Calculated properties

When CrB-type niobium monoboride (space group Cmcm, No. 63) ((010) biaxial strain, ε = +3%) is calculated with r2SCAN, the DOS near EF (about ±0.2 eV) is 0.220 states/eV per atom, the mean Fermi velocity ⟨vF⟩ is 5.742 10⁵ m/s, the elastic strain energy is 38.00 meV per atom and the mean in-plane stress (negative in compression) is 16.92 GPa.